amorphous In-Zn-O with In:Zn = 1:3, Zn atom (bonded to 3 O; to 4 O without the defect; 2.63 Å from the defect) at an O vacancy (charge +2; the missing O was bonded to 4 Zn; nearest metals Zn at 2.4 Å, Zn at 2.5 Å, Zn at 2.6 Å, Zn at 2.6 Å and Zn at 3.3 Å); r²SCAN (remark: not checked against measurements; a learned potential made the glass; includes a lasting rearrangement of the glass; without the cell's charged background, about 0.2 eV higher per unit of positive charge; with the core hole its sign may differ); Zn 1s binding energy shift in the initial-state approximation, relative to the Zn mean in the pristine film 0.50 eV; defect-induced initial-state shift in the Zn 1s binding energy of the same atom 0.57 eV
reduced-density amorphous InGaZnO$_{4}$ (ρ = 5.24 g cm⁻³), Zn atom (bonded to 4 O and 1 H; to 4 O without the defect; 1.73 Å from the defect) at interstitial H (charge -1; as H on metal; nearest metals Zn at 1.6 Å, Zn at 1.7 Å, Ga at 2.7 Å, Zn at 3.1 Å and In at 3.1 Å); r²SCAN (remark: not checked against measurements; a learned potential made the glass; usually not the lowest form at this charge; without the cell's charged background, about 0.2 eV higher per unit of positive charge; with the core hole its sign may differ); Zn 1s binding energy shift in the initial-state approximation, relative to the Zn mean in the pristine film -0.08 eV; defect-induced initial-state shift in the Zn 1s binding energy of the same atom -0.01 eV
a-InGaZnO (In:Ga:Zn = 2:1:2), Zn atom (bonded to 3 O; to 4 O without the defect; 1.67 Å from the defect) at an O vacancy (charge 0; the missing O was bonded to 1 In, 1 Ga and 1 Zn; nearest metals Zn at 1.7 Å, In at 1.8 Å, Ga at 2.4 Å, Zn at 2.9 Å and In at 3.2 Å); r²SCAN (remark: not checked against measurements; a learned potential made the glass; with the core hole its sign may differ); Zn 1s binding energy shift in the initial-state approximation, relative to the Zn mean in the pristine film 0.64 eV; defect-induced initial-state shift in the Zn 1s binding energy of the same atom 0.74 eV
amorphous In-Ga-Zn oxide (In:Ga:Zn = 1:3:2), Zn atom (bonded to 4 O; 2.75 Å from the defect) at interstitial H (charge +1; as a hydroxyl; nearest metals Ga at 2.3 Å, Zn at 2.4 Å, Zn at 2.7 Å, Zn at 2.7 Å and Ga at 3.2 Å); r²SCAN (remark: not checked against measurements; a learned potential made the glass; without the cell's charged background, about 0.2 eV higher per unit of positive charge; with the core hole its sign may differ); Zn 1s binding energy shift in the initial-state approximation, relative to the Zn mean in the pristine film 0.79 eV; defect-induced initial-state shift in the Zn 1s binding energy of the same atom 0.06 eV
amorphous In-Ga-Zn oxide (In:Ga:Zn = 1:3:6), Zn atom (bonded to 3 O and 1 H; to 4 O without the defect; 1.94 Å from the defect) at an O vacancy holding one H (charge +1; as H on metal; the missing O was bonded to 2 Ga and 2 Zn; nearest metals Ga at 1.9 Å, Zn at 2.1 Å, Zn at 2.5 Å, Ga at 3.0 Å and Zn at 3.1 Å); r²SCAN (remark: not checked against measurements; a learned potential made the glass; without the cell's charged background, about 0.2 eV higher per unit of positive charge; with the core hole its sign may differ); Zn 1s binding energy shift in the initial-state approximation, relative to the Zn mean in the pristine film 0.17 eV; defect-induced initial-state shift in the Zn 1s binding energy of the same atom 0.49 eV
a-InGaZnO (In:Ga:Zn = 2:3:1), Zn atom (bonded to 4 O; 3.61 Å from the defect) at an O vacancy (charge 0; the missing O was bonded to 1 In and 2 Ga; nearest metals In at 1.4 Å, Ga at 2.0 Å, Ga at 2.5 Å, Zn at 3.5 Å and Ga at 3.5 Å); r²SCAN (remark: not checked against measurements; a learned potential made the glass; with the core hole its sign may differ); Zn 1s binding energy shift in the initial-state approximation, relative to the Zn mean in the pristine film -0.16 eV; defect-induced initial-state shift in the Zn 1s binding energy of the same atom -0.07 eV
amorphous In-Zn oxide (In:Zn = 1:5), Zn atom (bonded to 5 O; 3.66 Å from the defect) at an O vacancy holding one H (charge -1; as H on metal; the missing O was bonded to 4 Zn; nearest metals Zn at 1.8 Å, Zn at 1.9 Å, Zn at 2.4 Å, Zn at 2.6 Å and Zn at 3.2 Å); r²SCAN (remark: not checked against measurements; a learned potential made the glass; it may ionize in a larger cell; metals trap two of the electrons, and in HSE06 such forms are almost never as stable as charge +1; without the cell's charged background, about 0.2 eV higher per unit of positive charge; with the core hole its sign may differ); Zn 1s binding energy shift in the initial-state approximation, relative to the Zn mean in the pristine film -0.33 eV; defect-induced initial-state shift in the Zn 1s binding energy of the same atom -0.14 eV
a-InGaZnO (In:Ga:Zn = 1:1:4), Zn atom (neighbours O at 1.90, 1.92, 1.99 and 2.13 Å; nearest metal Zn at 2.83 Å; 2.36 Å from the defect) at interstitial H (charge +1; as a hydroxyl; nearest metals Zn at 2.3 Å, Zn at 2.4 Å, Zn at 2.4 Å, Zn at 2.6 Å and Zn at 2.7 Å); r²SCAN (remark: not checked against measurements; a learned potential made the glass; includes a lasting rearrangement of the glass; without the cell's charged background, about 0.2 eV higher per unit of positive charge; with the core hole its sign may differ); Zn 1s binding energy shift in the initial-state approximation, relative to the Zn mean in the pristine film -0.27 eV; defect-induced initial-state shift in the Zn 1s binding energy of the same atom -0.20 eV
a-InGaZnO (In:Ga:Zn = 5:1:6), Zn atom (bonded to 4 O; 2.14 Å from the defect) at an O vacancy (charge 0; the missing O was bonded to 1 In, 1 Ga and 2 Zn; nearest metals Ga at 1.5 Å, In at 2.0 Å, Zn at 2.1 Å, Zn at 2.8 Å and Zn at 2.9 Å); r²SCAN (remark: not checked against measurements; a learned potential made the glass; with the core hole its sign may differ); Zn 1s binding energy shift in the initial-state approximation, relative to the Zn mean in the pristine film 0.61 eV; defect-induced initial-state shift in the Zn 1s binding energy of the same atom 0.28 eV
a-InGaZnO (In:Ga:Zn = 2:1:1), Zn atom (bonded to 4 O; to 5 O without the defect; 3.50 Å from the defect) at an O vacancy holding one H (charge -1; as H on metal; the missing O was bonded to 2 In and 1 Ga; nearest metals In at 1.9 Å, Ga at 2.1 Å, In at 2.3 Å, Zn at 2.7 Å and Zn at 3.2 Å); r²SCAN (remark: not checked against measurements; a learned potential made the glass; it may ionize in a larger cell; metals trap two of the electrons, and in HSE06 such forms are almost never as stable as charge +1; without the cell's charged background, about 0.2 eV higher per unit of positive charge; with the core hole its sign may differ); Zn 1s binding energy shift in the initial-state approximation, relative to the Zn mean in the pristine film -0.03 eV; defect-induced initial-state shift in the Zn 1s binding energy of the same atom 0.01 eV
amorphous In-Ga-Zn oxide (In:Ga:Zn = 1:1:2), Zn atom (neighbours O at 1.91, 1.94 and 2.04 Å; H at 1.68 Å; nearest metal Zn at 2.72 Å; 1.68 Å from the defect) at an O vacancy holding one H (charge +1; as H on metal; the missing O was bonded to 1 In, 1 Ga and 2 Zn; nearest metals Zn at 2.0 Å, Zn at 2.0 Å, In at 2.2 Å, Ga at 2.5 Å and Zn at 3.4 Å); r²SCAN (remark: not checked against measurements; a learned potential made the glass; without the cell's charged background, about 0.2 eV higher per unit of positive charge; with the core hole its sign may differ); Zn 1s binding energy shift in the initial-state approximation, relative to the Zn mean in the pristine film 0.95 eV; defect-induced initial-state shift in the Zn 1s binding energy of the same atom 0.87 eV
a-InGaZnO (In:Ga:Zn = 4:1:1), Zn atom (bonded to 5 O; to 4 O without the defect; 3.31 Å from the defect) at an O vacancy (charge +2; the missing O was bonded to 2 In and 2 Ga; nearest metals Ga at 2.2 Å, In at 2.3 Å, In at 2.5 Å, Ga at 2.8 Å and Zn at 3.3 Å); r²SCAN (remark: not checked against measurements; a learned potential made the glass; includes a lasting rearrangement of the glass; without the cell's charged background, about 0.2 eV higher per unit of positive charge; with the core hole its sign may differ); Zn 1s binding energy shift in the initial-state approximation, relative to the Zn mean in the pristine film 0.32 eV; defect-induced initial-state shift in the Zn 1s binding energy of the same atom -0.08 eV
amorphous In-Zn-O with In:Zn = 1:1, Zn atom (neighbours O at 1.93, 1.95 and 2.06 Å; H at 1.71 Å; nearest metal Zn at 2.97 Å; 1.71 Å from the defect) at an O vacancy holding one H (charge -1; as H on metal; the missing O was bonded to 1 In and 3 Zn; nearest metals Zn at 1.8 Å, Zn at 2.1 Å, In at 2.2 Å, Zn at 2.4 Å and Zn at 3.3 Å); r²SCAN (remark: not checked against measurements; a learned potential made the glass; it may ionize in a larger cell; metals trap two of the electrons, and in HSE06 such forms are almost never as stable as charge +1; without the cell's charged background, about 0.2 eV higher per unit of positive charge; with the core hole its sign may differ); Zn 1s binding energy shift in the initial-state approximation, relative to the Zn mean in the pristine film 0.58 eV; defect-induced initial-state shift in the Zn 1s binding energy of the same atom 0.75 eV